Crystal  Symmetry  System  Functional  Remark  Surface energy [J/m²]
rhombohedral praseodymium nitride(12-32) surface  R3m  -  r2SCAN+rVV10  -  1.4
orthorhombic Mn5Pt7(110) surface  Pmmm  -  DFT (r2SCAN)  -  1.9
monoclinic Ag2Bi2WO7(40-1) surface  Cc  -  r2SCAN+rVV10  -  0.8
hexagonal ZrTaB4(0001) surface  P6/mmm  -  DFT (r2SCAN)  -  3.2
orthorhombic Ag3Au3In(100) surface  Ama2  -  DFT (r2SCAN)  -  0.7
orthorhombic KHTe(010) surface  Pbca  -  r2SCAN+rVV10  -  0.1
Ir3GeTe  P4/nmm  (001) surface  r2SCAN+rVV10  -  0.3
CuCrTe2  P-3m1  (0001) surface  DFT (r2SCAN)  -  0.2
(SF3)(BF4)  P23  (201) surface  r2SCAN+rVV10  -  0.1
tetragonal V2Mo3H(112) surface  I-4m2  -  DFT (PBEsol)  -  3.1
rhombohedral FeCr3O6(2-1-13) surface  R3  -  r2SCAN+U  -  1.9
RbBa3O2  Cmcm  (110) surface  DFT (r2SCAN)  -  0.1
monoclinic LiBe5NOF12(11-2) surface  Cm  -  r2SCAN+rVV10  -  0.3
ThTc3C  Pm-3m  (211) surface  r2SCAN+rVV10  -  2.5
cubic antiperovskite Ca3GeO  Pm-3m  (110) surface  r2SCAN+rVV10  may be polar  1.6
CdZnO2  P3m1  (20-21) surface  DFT (r2SCAN)  may be polar  1.0
monoclinic KTlMoO4(001) surface  C2/m  -  r2SCAN+rVV10  -  0.3
AgBi5Te2  R3m  (0001) surface  r2SCAN+rVV10  -  0.3
orthorhombic LiCoB4(101) surface  Pbam  -  DFT (r2SCAN)  -  1.9
tetragonal ScFeRh2(111) surface  P4/mmm  -  DFT (r2SCAN)  -  1.9
monoclinic AcInBiSb(11-1) surface  P21/m  -  DFT (r2SCAN)  perhaps lowered by a distortion  0.6
hexagonal RbBaSb(10-12) surface  P63/mmc  -  DFT (r2SCAN)  -  0.4
orthorhombic Sr5Al2Sb6(110) surface  Pbam  -  r2SCAN+rVV10  -  0.7
Pd5Zn2  I4/mmm  (107) surface  DFT-LDA  -  1.8
NaVCl6  C2/c  (11-2) surface  r2SCAN+rVV10  perhaps lowered by a distortion  0.2
cubic NaPbPt6O8(110) surface  Pm-3  -  DFT (PBEsol)  -  1.3
CaMoO4  I41/amd  (100) surface  DFT (r2SCAN)  -  0.4
hexagonal Ac5Pb3Ge(11-20) surface  P63/mcm  -  DFT (r2SCAN)  -  0.8
tetragonal AgCuMgGeTe4(101) surface  I-4  -  r2SCAN+rVV10  -  0.5
orthorhombic SnGeS2(001) surface  Pmn21  -  r2SCAN+rVV10  -  0.4
orthorhombic ZrTi3(102) surface  Pmmn  -  DFT (r2SCAN)  -  1.9
hexagonal Ni6Si2B(11-21) surface  P-62m  no spin  DFT (r2SCAN)  -  2.1